Calculated properties

| formula | system | functional | remark | initial-state O 1s core-level binding energy shift relative to the O average in the defect-free film [eV] | O 1s BE shift (initial state only, same atom, defective minus pristine) [eV] |
|---|---|---|---|---|---|
| InGaZnO₄ with an amorphous structure | O atom (bonded to 1 In, 1 Ga and 1 Zn; 3.98 Å from the defect) at an O vacancy holding one H (charge -1; as H on metal; the missing O was bonded to 2 In, 1 Ga and 1 Zn; nearest metals Zn at 1.6 Å, Ga at 2.2 Å, In at 2.4 Å, Ga at 3.1 Å and In at 3.3 Å) | r2SCAN | not checked against measurements; a learned potential made the glass; metals trap two of the electrons, and in HSE06 such forms are almost never as stable as charge +1; without the cell's charged background, about 0.2 eV higher per unit of positive charge; with the core hole its sign may differ | -0.57 | 0.01 |